Computed values

formula	space group	system	measured	theory	calculated bandgap [eV]
Cd2Zn4S5Te	P3	-	-	GLLB-SC	2.79
Sr2GeS3	C2/c, monoclinic	-	-	LDA	1.99
HfO2	Pbcn, orthorhombic	+1.5% strain along the [001] axis, no transverse cell relaxation	unstrained HfO2 (phase not stated): band gap = 5.5 eV	GLLB-SC	7.76
MgZn3S2Te2	R3m	-	-	MVS	1.52
CdSnSe2	-	two-dimensional (2D) nanosheet	-	HSE06@PBE	1.24
RuSe4	C2/m, monoclinic	ε_biax = +3% in the (001) plane	-	HSE06	0.00
C31H19N3	Cc, monoclinic	ε_biax = -0.5% in the (001) plane	-	HSE06+D3(BJ)	3.15
TiZr3S4Se4	P3m1	+1% uniaxial strain along [1-100]	-	HSEsol	0.85
SnPtU	P-62m, hexagonal	-	-	PBEsol	0.00
ZrTe3	P21/m	-	band gap = 0 eV (monoclinic, a metal, no gap)	HSE06	0.00
HgCd2SeTe2	Imm2, orthorhombic	-	-	HSE06	0.00
IrPd3Ge4	C2/m, monoclinic	-	-	HSE12s	0.00